DFT results

## monoclinic TbBiV2W2O12 [Pc], temperature: 300
Boltzmann equation in r2SCAN+U results
remark: without scattering by spins
mean phonon thermal conductivity κ_ph at 300 K calculated using r2SCAN with a Hubbard U correction: 3.37 W/(m K)
κ_lat along the lowest-conductivity axis (T = 300 K, BTE, r²SCAN+U): 2.61 W/(m K)
lattice thermal conductivity anisotropy κ_max/κ_min at 300 K (r2SCAN+U, BTE): 1.64

## orthorhombic Zn4Si10O23F2 [P2_12_12], (1 0 0)-oriented surface
r²SCAN results
ionization potential: 6.68 eV

## rhombohedral Re3B [R-3c], (0001)-oriented surface
r²SCAN results
γ_surf: 2.85 J/m2

## Ca2Ga2O5 [Pbca]
HSE results
mean atomic volume: 12.8 A^3/atom

## monoclinic Ag2Hg2InAsSe6 [Cm], (0 0 1)-oriented surface
r2SCAN+rVV10 results
γ_surf: 0.36 J/m2

## tetragonal TiTaRu4AlSi [P4/mmm]
HSE results
computed VBM–CBM gap: 0.37 eV

## hexagonal Sn3W2O9 [P6_3/m]
TASK results
computed TASK lowest direct band gap minus fundamental band gap: 0.03 eV

## hexagonal Ti4SiAs3 [P-6m2], (10-13)-oriented surface
r²SCAN results
γ_surf: 1.34 J/m2

## orthorhombic CoCuSi [Pnma], nonmagnetic calculation
r²SCAN results
heat of formation: -0.17 eV/atom

## CsCdP [Cmce]
r2SCAN+rVV10 results
computed VBM–CBM gap: 1.02 eV

## monoclinic cadmium tetraiodomercurate(II) [P2/m]
at 0 K, the Pockels tensor results
largest clamped electro-optic coefficient: 0.00 pm/V
largest clamped electro-optic figure of merit n³r/ε with ε along the field: 0.00 pm/V
clamped (n³r)_max: 0.0 pm/V

## trigonal LaMg2Bi2 [P-3m1], (11-21)-oriented surface
r2SCAN+rVV10 results
workfunction: 3.60 eV